TiSi2 (Cmcm), O migration by the interstitial mechanism by r2SCAN (remark: not checked against measurements; reaching this path from the most stable site may cost more) => migration barrier for diffusion in three dimensions (without zero-point energy) 1.11 eV, migration barrier for diffusion in three dimensions (with zero-point energy) 1.09 eV
Re-for-Ru substitution in amorphous Ru50Ta50, mean over sites by PBEsol on r²SCAN geometries (remark: not checked against measurements; a learned potential made the glass; only 2 sites gave a value) => substitution energy (against bulk Re and bulk Ru) 0.38 eV
amorphous InGaZnO_x (In/Ga/Zn molar ratio 4/2/3), Zn atom (bonded to 4 O; 2.42 Å from the defect) at interstitial H (charge +1; as a hydroxyl; nearest metals Zn at 2.3 Å, Zn at 2.4 Å, In at 2.7 Å, In at 2.8 Å and Ga at 2.9 Å) by r2SCAN (remark: not checked against measurements; a learned potential made the glass; the structure isn't a minimum in HSE06; includes a lasting rearrangement of the glass; without the cell's charged background, about 0.2 eV higher per unit of positive charge; with the core hole its sign may differ) => initial-state Zn 1s binding-energy shift (relative to its element's mean in the defect-free film) -0.13 eV, initial-state Zn 1s binding-energy shift (relative to the same atom without the defect) -0.08 eV
a Si dangling bond (backed by two Ge and one O) near the interface of HfO2/SiO2 on Si0.75Ge0.25(001) strained to Si, 0.4 Å into the Si0.75Ge0.25 from interface 4, the lower (001) face of Si0.75Ge0.25 against SiO2, total charge 0, reaction: Si-H + NH3 → Si-NH2 + H2 by r²SCAN + harmonic transition-state theory (remark: one path at one site in one model; only H's modes are counted; no tunnelling; not checked against measurements) => kinetic isotope effect on the forward rate, hydrogen over deuterium (at 125 °C) 5.2, kinetic isotope effect on the forward rate, hydrogen over deuterium (at 400 °C) 2.8
elementary step N2H4* → NH2NH* + H* on CH2CHCH2-covered Mo(110) with 2.7 preadsorbed CH2CHCH2 per nm², 1.12 nm² cell by harmonic transition-state theory on RPBE//rev-vdW-DF2 (remark: any barrier to entering the layer is left out) => log10 of the reaction probability per collision from the gas (300 °C, if the layer doesn't block it) -6.3
MgO, S(O) defect, neutral by HSE06 => distance from S to Mg (the 6 nearest Mg) 2.26 Å, stretching force constant between S and Mg (the 6 nearest Mg) 8.5 eV/Å²
near-interface Si dangling bond with one Si–Si and two Si–O back bonds in a stack of SiO2 on Si0.75Ge0.25(110) coherently strained to Si, 1.4 Å into the amorphous SiO2 from interface 1, total charge 0, reaction: Si• + H2 → Si-H + H by HSE06 (remark: one path at one site in one model; the released atom ends up bonded, not free; this method missed its lab check) => forward barrier 0.86 eV, reverse barrier 0.89 eV, reaction energy (final less initial state) -0.02 eV
Y-substituted m-phase Hf0.5Zr0.5O2 (P21/c) with an Y cation fraction of 6.25% and a compensating O-vacancy fraction of 1.56%, clamped to the polar phase's (001) plane at +1% biaxial strain, in its own lowest orientation, one quasi-random Hf15Zr15Y2O63 cell by PBEsol (remark: not checked against measurements) => computed band gap (counting any defect levels) 3.75 eV
SH/H-terminated Ge(100)-(2×1) (one of each per dimer, all SH on the same side of the dimer row), band of the S-H stretch of SH bonded to Ge (4 modes per cell), 1.3 nm² cell by PBEsol => mean length of the stretching bonds 1.364 Å
Nb(CH3O)2(a) + H(a) → Nb(CH3O)(a) + CH3OH(a) on NbSi2(10-12) (Si-terminated) by rev-vdW-DF2 (remark: this method missed its lab check; a lower path, on which other bonds change too, may exist; only an estimate, as no saddle converged) => activation barrier from the separately adsorbed reactants 1.92 eV
gas-phase ligand exchange GeCl4 + Al(N(CH3)2)3 → GeCl3N(CH3)2 + Al(N(CH3)2)2Cl by transition-state theory with Eckart tunneling on PW6B95-D3(BJ)//ωB97X-D3(BJ) (remark: not checked against measurements; overstated, as the saddle lies below the reactants) => log10 of the rate constant in cm³ molecule⁻¹ s⁻¹ (100 °C, high-pressure limit) -14.5, log10 of the rate constant in cm³ molecule⁻¹ s⁻¹ (200 °C, high-pressure limit) -14.6, log10 of the rate constant in cm³ molecule⁻¹ s⁻¹ (300 °C, high-pressure limit) -14.7, log10 of the rate constant in cm³ molecule⁻¹ s⁻¹ (400 °C, high-pressure limit) -14.7
rhombohedral ZnInGaO4 (No. 160), Na(Ga) defect, ordered model, charge -2, no free-carrier scattering, 1e20 defects/cm³, averaged over directions by HSE06 (partly with r²SCAN force constants) + T-matrix and Boltzmann transport (remark: the same calculation in r2SCAN missed its lab check on dopants that give free carriers; the defect's scattering is probably a little low; the real, disordered material conducts heat much less well; probably a little high, from the phonon mesh) => reduction of the lattice thermal conductivity at 300 K 14 %, added thermal resistivity at 300 K 6.3 m K/kW